{"compound": "orthorhombic SrCaCoF₇", "space_group": "Pnma, orthorhombic", "method": "hybrid DFT (HSE06)", "calculated band gap [eV]": 4.34}